Simulation summary

DD-PBE0 on r2SCAN geometries run on interstitial Rh atom in borosilicate glass with a B:Si ratio of 4:15, charge -1, Fermi level at the gap centre, ⟨lowest-energy site⟩ averaged over the simulation cells (remark: not checked against measurements; the glass is a bond-switching model) finished: solution energy relative to a free rhodium atom = 1.97 eV
transition-state theory with Eckart tunneling on ωB97M-V//ωB97X-D3(BJ) run on the gas-phase ligand exchange TaCl5 + GeH4 → TaHCl4 + GeH3Cl (remark: not checked against measurements) finished: log10 of the per-collision reaction probability at 100 °C in the high-pressure limit = -16.2, log10 of the per-collision reaction probability at 200 °C in the high-pressure limit = -13.5, log10 of the per-collision reaction probability at 300 °C in the high-pressure limit = -11.8, log10 of the per-collision reaction probability at 400 °C in the high-pressure limit = -10.5
harmonic transition-state theory on r2SCAN+rVV10//rev-vdW-DF2 run on N₂H₄(ads) → NH₂NH(ads) + H(ads) on Me-amd-precovered (2.5 nm⁻²) Ir(111), 1.61 nm² cell, Me-amd: N,N'-dimethylacetamidinate (remark: the same calculation in rev-vdW-DF2 missed its lab check on clean surfaces' barriers) finished: lg(k_fwd/s⁻¹) at 200 °C = 6.7, lg(k_fwd/s⁻¹) at 300 °C = 7.7, lg(k_fwd/s⁻¹) at 400 °C = 8.4, common logarithm of the rate constant of the back reaction in s⁻¹ per site, at 300 °C and unit coverages = 4.6
HSE06 on r2SCAN geometries run on Si₂N₂O, struck O lattice atom, sinoite-type, c < b < a setting, 2-coordinated by Si, 200-atom cell, T = 0 K, PKA direction ~3° from [010], 74° from the closest bond direction, passing 1.6 Å from the Si atom 0.4 Å ahead, one run, E_PKA = 18.8 eV (remark: not checked against measurements) finished: max. PE over trajectory frames (perfect lattice taken as zero) = 15.01 eV
HSE06-D3(BJ)//r2SCAN+rVV10 run on bare rutile SnO2(110), reaction Sn* + 4 CF3COOH(g) → Sn vacancy holding 4 H + Sn(CF3COO)4(g) at a top Sn atom (originally bonded to 5 O), 1.29 nm² cell (remark: r2SCAN+rVV10 missed its lab check on which materials etch; sensitive to the slab's thickness) finished: total reaction energy per atom removed = -1.33 eV
HSE06 hybrid DFT run on H-decorated O vacancy near the Al₂O₃ interface on the In-terminated InAs(001) surface, 0.4 Å into the amorphous Al2O3 from interface 1, the upper cation-terminated (001) face of InAs against Al2O3 (remark: one site in one model; includes a wider rearrangement of the stack; a lower structure may be missing; the passivant doesn't stay bonded at the defect; its depth differs with its charge; not checked against measurements) finished: energy released on binding a free H atom when E_F lies at the top of the InAs valence band = 2.37 eV
transition-state theory on RPBE with r2SCAN+rVV10's prefactor run on single Nb atom adsorbed at a close-packed step of Pt(100) (remark: the same calculation in r2SCAN+rVV10 missed its lab check on barriers; the adatom is metastable, as it's lower once it enters or rearranges the surface; the prefactor is assumed, and may be tenfold off; only a scale, as the barrier is under 3 kT) finished: rate constant k(400 °C) per path for descent of the step by the exchange mechanism = 3.2e+11 s⁻¹
HSE06 ΔSCF on r2SCAN+rVV10 geometries run on clean (1̄11) face of HfO₂ in the monoclinic phase, surface Hf atom (bonded to 6 O, and to N of the adsorbate; 0.8 Å below the adsorbate-free surface's top heavy atom) beside the adsorbed product of the step SiH(NMe2)3 → SiH(NMe2)2* + NMe2*, 0.76 nm⁻² coverage (remark: its lab check passed, but had no case like this; the product may have lower forms; less sure for a transition metal in a compound) finished: E_B(Hf 4f7/2) − E_B(substrate Hf 4f7/2) = -0.21 eV
r2SCAN on HSE06 geometries run on corundum (Al₂O₃), point defect Moᵢ, charge +2, spin 1, about S6 symmetry, nucleus: Al with 6 O at 1.79 to 2.13 Å, 2.3 Å from the atom with the most spin, mean of 2 alike finished: ²⁷Al quadrupolar coupling constant = -7.63 MHz, spin density integrated over the atom's Voronoi cell = -0.004 electrons
HSE06 hybrid DFT run on epitaxial Al₀.₂₅Ga₀.₇₅N constrained to the in-plane lattice of its GaN(0001) substrate, Ga atom (bonded to 3 N at 1.86 to 1.87 Å; 2.4 Å from the defect's centre; 0.8 Å into the Al0.25Ga0.75N from the interface at the N face (000-1) of GaN) at an N vacancy (charge +3; 1.6 Å into the Al0.25Ga0.75N from the interface at the N face (000-1) of GaN) in a stack (remark: one small model of the interface; the alloy is an ordered stand-in) finished: ground-state intrinsic atomic orbital charge q_IAO of Ga = 0.89 e
CCSD(T)//ωB97X-D3(BJ) run on oxidative addition reaction RhH(CO)₃ + HF → RhH₂F(CO)₃ in the gas phase (remark: the same calculation in ωB97M-V missed its lab check on transition metals' reaction enthalpies) finished: enthalpy of reaction at 298 K = 55.5 kJ mol⁻¹
HSE06 hybrid DFT run on diamond cubic Si (Fd3̄m, #227), nearest-neighbor Au_{Si}–Feᵢ pair, charge +1, spin 1, about Cs symmetry, nucleus: Si with 4 Si at 2.35 to 2.36 Å, 4.94 Å from the atom with the most spin (remark: may be spin-contaminated; the isotropic part lacks core polarization) finished: smallest-magnitude principal value of the ²⁹Si hyperfine tensor = 8.46 MHz, ²⁹Si hyperfine parameter A_2 (principal values ordered by magnitude) = 8.61 MHz, ²⁹Si HF tensor principal value A_ii (largest in magnitude) = 14.3 MHz
RPBE run on Ru on a Si site at the Σ5 (310)[001] symmetric tilt grain boundary of CaF2-type NiSi₂, solute concentration at the boundary of 1 atom/0.92 nm² (remark: not checked against measurements; may depend strongly on the coverage; the fracture surfaces are metastable; the cut leaves faces that lie above the crystal's plain ones) finished: change in Griffith work of interfacial separation per solute atom (Rice-Wang, negative if embrittling), solute kept at the site where cleavage finds it = 1.03 eV
rev-vdW-DF2 run on Mo(CH₂CHCH₂)₄(a) → Mo(CH₂CHCH₂)₃(a) + CH₂CHCH₂(a) on Mo(110) precovered with 9.1 × 10¹⁴ NH/cm², surface cell area 1.75 nm² (remark: the layer has a lower arrangement that the search missed) finished: Mo–C distance in the transition state, breaking bond = 2.72 Å, magnitude of the imaginary frequency at the transition state in the rigid-slab approximation = 359 cm^-1, net Bader charge of the adsorbate at the transition state = -1.66 e, zero-point energy correction to the forward activation energy = -0.02 eV
r2SCAN meta-GGA run on Ta₂N (P3̄m1, #164), suspended (0001)-oriented film, 2.94 nm in thickness,, 18 atomic planes, both surfaces ending in Ta 1.26 Å above the adjacent N plane as cut, current in the [112̄0] direction at 300 K, from atomic-sphere projections finished: ballistic conductance projected onto layer 7 from the top (Ta), normalised to the total = 8.8 %, ballistic conductance projected onto layer 8 from the top (N), normalised to the total = 1.2 %, ballistic conductance projected onto layer 9 from the top (Ta), normalised to the total = 8.0 %
DD-r2SCAN run on C (Fd-3m), Mg on C's site next to interstitial H, net spin 1 μB at charge 0 and 0 μB at charge -1 (remark: such values missed their lab check) finished: E_em for electron capture at q = 0 (vertical, if radiative) = 3.21 eV, Franck-Condon photoionization energy for electron release from charge -1 = 3.59 eV, E_em for hole capture at q = -1 (vertical, if radiative) = 1.99 eV, vertical absorption energy for exciting a valence band electron to the defect at charge 0 = 2.37 eV